Compound & Space group & System & Method & Remark & Electron work function [eV] & experiment \\
\hline
rock-salt HfN & Fm-3m & (001) surface, 9.0 Å film & PBEsol & - & 2.23 & HfN (Fm-3m): work function = 3.7 eV \\
rutile CrO$_{2}$ & No. 136 & (100) slab, 8.8 Å thick film & PBEsol & - & 6.02 & - \\
LiPt & No. 187 & (11$\bar{2}$0) slab, 8.3 Å thick film & PBE & - & 3.84 & - \\
epsilon-FeSi & P213 & (001) surface, 6.6 Å film & r2SCAN & doubtful & 4.63 & - \\